{"compound": "F4HP", "space_group": "Pnma", "method": "r²SCAN+rVV10", "formation enthalpy [eV/atom]": -2.29}
{"compound": "LaOSi", "space_group": "R-3m", "method": "LDA", "formation enthalpy [eV/atom]": -2.30}
{"compound": "C2CoTb", "space_group": "Amm2", "method": "r2SCAN", "formation enthalpy [eV/atom]": -0.39}
{"compound": "HfO6Pt2", "space_group": "P42/mnm", "method": "r2SCAN", "formation enthalpy [eV/atom]": -1.63}
{"compound": "Pt3Ga7", "space_group": "Im-3m", "method": "r2SCAN", "formation enthalpy [eV/atom]": -0.56}
{"compound": "YThB5", "space_group": "P21/c", "method": "r2SCAN", "formation enthalpy [eV/atom]": -0.62}
{"compound": "TlAgGeTe3", "space_group": "P4/mcc", "method": "r2SCAN", "formation enthalpy [eV/atom]": -0.17}
{"compound": "Ba7O6", "space_group": "R-3", "method": "r²SCAN+rVV10", "formation enthalpy [eV/atom]": -2.57}
{"compound": "BNiW", "space_group": "Cmcm", "method": "PBEsol", "formation enthalpy [eV/atom]": -0.34}
{"compound": "Mo2O6Sn", "space_group": "P21/c", "method": "r²SCAN+U", "formation enthalpy [eV/atom]": -2.00}
{"compound": "PtAuAl4", "space_group": "P4/mmm", "method": "r2SCAN", "formation enthalpy [eV/atom]": -0.74}
{"compound": "PbS6SnSrTi", "space_group": "P21/m", "method": "r2SCAN", "formation enthalpy [eV/atom]": -1.22}
{"compound": "CeHfO6Ta", "space_group": "P312", "method": "HSE06", "formation enthalpy [eV/atom]": -3.42}
{"compound": "B2MgO6Tc", "space_group": "R-3", "method": "r²SCANh", "formation enthalpy [eV/atom]": -2.46}
{"compound": "CuGeP3Si", "space_group": "Cm", "method": "HSE06", "formation enthalpy [eV/atom]": -0.19}
{"compound": "Ge2MgNi3", "space_group": "P6/mmm", "method": "r2SCAN", "formation enthalpy [eV/atom]": -0.25}
{"compound": "6H-GaP", "space_group": "P63mc", "method": "r2SCAN", "formation enthalpy [eV/atom]": -0.52, "measured": "GaP (cubic, F-43m): formation enthalpy = -102.5 kJ/mol (298 K)"}
{"compound": "Co4Fe3Ga", "space_group": "R-3m", "method": "r2SCAN", "formation enthalpy [eV/atom]": -0.24}
{"compound": "GaCr(BO3)2", "space_group": "R-3", "method": "r2SCAN", "formation enthalpy [eV/atom]": -2.43}
{"compound": "Pb2S5", "space_group": "C2", "method": "optB86b-vdW", "formation enthalpy [eV/atom]": -0.31}
{"compound": "ScTi3N3", "space_group": "Cm", "method": "r2SCAN", "formation enthalpy [eV/atom]": -1.77}
{"compound": "FeO9ReSr3V", "space_group": "P63mc", "method": "r2SCAN", "formation enthalpy [eV/atom]": -2.59}
{"compound": "In4S6Sc", "space_group": "C2/m", "method": "PBEsol", "formation enthalpy [eV/atom]": -0.80}
{"compound": "Pd3Tl2S2", "space_group": "R-3m", "method": "r2SCAN", "formation enthalpy [eV/atom]": -0.42}